Simulation summary

With DFT-PBEsol, we obtain for Sr2HfSnO6 (P4/mmm) (6 GPa) a C33 of 387.6 GPa and a C44 of 86.43 GPa. In the lab, NbSi2 (hexagonal, P6222) shows a formation enthalpy of -138.1 kJ/mol (298 K). Calculations on C11b NbSi2 with MACE-MPA-0 (machine-learned potential) yield a formation energy per atom of -0.47 eV atom⁻¹. Calculations on CuPt-type In0.5Ga0.5P (1.5 GPa) with DFT-PBEsol yield a lowest optical phonon frequency at Γ (imaginary shown as negative) of 60.04 cm^-1. Calculations on Ta2WNbP4 (P3m1) with DFT-PBE yield a N(E) within ~0.2 eV of E_F of 0.296 states/eV per atom.